## NiPt4 (I4/m)
r²SCAN results
μ0M: 0.40 T
spin polarisation P(EF): -43 %